monoclinic Pt3PdGeSi3 [Pm, no. 6], +4.5% (100) biaxial strain, out-of-plane dimension fixed by DFT (r2SCAN) -> density of states within about 0.2 eV of the Fermi level 0.292 states/eV per atom